Crystal & Space group & Case & Functional & Lowest optical-branch frequency at the BZ center (negative for an imaginary mode) [cm⁻¹] \\
\hline
ordered ZnTe₀.₇₅S₀.₂₅ & #8 & - & Stillinger-Weber (force field) & 66.26 \\
Sb2STe2 & - & sheet, +0.75% biaxial strain in its plane & SevenNet-l3i5 (machine-learned potential) & 31.12 \\
Pb₃HfTi₂O₉ & #8 & - & DFT (LDA) & 33.92 \\
2H-Si₀.₅Ge₀.₅ & - & - & DFT-PBEsol & 67.73 \\
2H-silicon carbide & - & ε_biax = +1.5% in the (0001) plane & DFT-PBE & 268.7 \\
trigonal Se & P3221 & at 6 GPa & PBE+D3 & 139.9 \\
SnSi₂Ge₃ & #44 & ε_biax = -1.2% in the (001) plane & GFN1-xTB (tight binding) & 49.17 \\
hafnium orthosilicate & #65 & ε_biax = -3% in the (001) plane & PET-OMAD-S (machine-learned potential) & 98.99 \\
InC & #194 & - & DFT-r2SCAN & 70.72 \\
SrWO2Se & P4/mmm & - & PET-OMat-S (machine-learned potential) & -128.9 \\
lead monoxide & #31 & ε_biax = -0.8% in the (010) plane & rev-vdW-DF2 & 48.16 \\
SnGeTe2 & P4/mmm & - & DFT-PBEsol & -81.59 \\
tungsten(VI) oxide & #63 & uniaxially strained by -1% along [100] & MACE-MPA-0 (machine-learned potential) & -66.16 \\
AgAuSc₂O₄ & #187 & - & DFT-PBEsol & 43.19 \\
ordered Ta₀.₅Nb₀.₅C & #123 & - & DFT-PBEsol & 183.5 \\
dipotassium tungstate & #12 & - & DFT-r2SCAN & 36.56 \\